Crystal	Symmetry	Functional	Result
Li2CaSi4S4	P-3m1	r²SCAN+rVV10	shear modulus 34 GPa; Young's modulus 85 GPa
MgAg3	P4/mmm	r²SCAN	shear modulus 28 GPa; Young's modulus 75 GPa
Bi2CoMnO6	C2/c	r²SCAN+U	shear modulus 64 GPa; Young's modulus 165 GPa
tetragonal tungsten bronze K3Li2Nb5O15	P4bm	r²SCAN	shear modulus 67 GPa; Young's modulus 168 GPa
Yb2FeH6	Fm-3m	r²SCAN	shear modulus 52 GPa
Mg3Au4Zn	P4/mmm	r²SCAN	shear modulus 30 GPa; Young's modulus 81 GPa
ScCoB2	Pnma	r²SCAN	shear modulus 138 GPa; Young's modulus 337 GPa
CaPr2YZn2	P4mm	r²SCAN	shear modulus 20 GPa; Young's modulus 51 GPa